Computed values

According to SOGGA11-X, Ga2Al2NP3 (space group P3m1) has a calculated largest spacing between adjacent energy levels near the Fermi level of 2.661 eV and a calculated HOMO-LUMO energy gap ΔE_HL of 2.661 eV.
According to DFT (PBEsol), the TiTaNb(100) surface (space group I4mm) (thickness t = 4.9 Å) has a surface formation energy of 2.2 J/m².
At the DFT (PBEsol) level, Li substituting for Mg in CaMgLaAg (space group P4mm) (1 in 8) shows a near-Fermi-level density of states (DOS, window half-width ≈ 0.4 eV) of 0.863 states/eV per atom.
According to DFT (PBEsol), LaRh4Ge2 (space group P42/mnm) has a K_0 of 182 GPa.
At the DFT (PBEsol) level, a neutral La vacancy (next to 8 La and 4 Y) in La6YAl (space group P4/mmm) (32-atom cell, from the pure elements) shows a defect formation enthalpy ΔH_f of 1.7 eV.
At the DFT (PBEsol) level, Sr substituting for Y (6-fold site) in X2-Y2SiO5 (space group C2/c) (1 in 8) shows a total spin moment per cell of 1 μ_B and a largest single-site spin moment (m_max) of 0.389 μ_B.
At the PET-OMat-S (machine-learned potential) level, the Mg2SeTe(11-20) surface (space group R3m) (thickness t = 10.9 Å) shows a surface formation energy of 0.3 J/m².
At the TM level, L12 Pd3Fe (space group Pm-3m) shows a calculated energy gap of 0.0 eV. Experiment gives it a band gap of 0 eV (a metal, no gap).